Computed values

PbCd4SeTe4 (R3m)
functional: PET-OMAD-S+D3(BJ) (machine-learned potential)
formation energy: -0.23 eV per atom

Ta₂AlLuO₈ (Imm2, no. 44), in the unit cell of ScAlTa₂O₈
functional: DFT-HSE06
calculated VBM–CBM gap: 4.48 eV